Task: estimate the HSE result for the Al_{Ga}–Mg_{Ga} pair in beta-gallium sesquioxide (global-minimum configuration found for each charge state) (remark: not checked against measurements).
Answer: transition level above valence band (0/-1) 0.84 eV, pressure coefficient of the transition level's height above the valence band (0/-1) -5 meV/GPa and pressure coefficient of the transition level's depth below the conduction band (0/-1) 52 meV/GPa

Q: What does HSE06 ΔSCF on r2SCAN geometries give for an O atom (neighbours Ga at 1.82 Å (which has 4 O), Ga at 1.96 Å (3 O), In at 2.10 Å (5 O); 2.35 Å from the defect) at an O vacancy (charge 0; the missing O was bonded to 1 In and 2 Ga; nearest metals Ga at 1.5 Å, In at 1.9 Å, Ga at 2.4 Å, In at 3.2 Å and Ga at 3.6 Å) in amorphous oxide of In and Ga in the atomic ratio 1:2 (remark: not checked against measurements; a learned potential made the glass)?
A: The core-level O 1s binding-energy shift (relative to its element's mean in the defect-free film) is 0.44 eV.

Task: estimate the ωB97M-V//r2SCAN+rVV10 result for the etch reaction GaF3(s) + NH3(g) → GaF2(NH2)(g) + HF(g) of bulk solid phase of GaF3 (R-3c) (remark: only r2SCAN+rVV10 has a lab check's verdict).
Answer: overall reaction energy per atom removed 2.97 eV

Task: estimate the r²SCAN result for an O atom (bonded to 2 In and 2 Zn; 2.72 Å from the defect) at interstitial H (charge -1; as H on metal; nearest metals In at 1.9 Å, Zn at 2.0 Å, In at 2.2 Å, In at 3.2 Å and In at 3.2 Å) in amorphous In-Zn oxide (In:Zn = 1:2) (remark: such values missed their lab check; a learned potential made the glass; usually not the lowest form at this charge).
Answer: quadrupole coupling C_Q of ¹⁷O 2.80 MHz and field-gradient asymmetry η 0.69